Computed values

Crystal & Symmetry & Case & Theory & Result \\
\hline
Cu$_{2}$NiSiSe$_{4}$ & Fmm2 & - & DFT-HSE06 & total magnetic moment per atom 0.00 μB/atom \\
Ga$_{3}$NAs$_{2}$ & P3m1 & under an applied pressure of 1.5 GPa & MS-PBEl & N(E) within ~0.2 eV of E$_{F}$ 0.089 states/eV per atom \\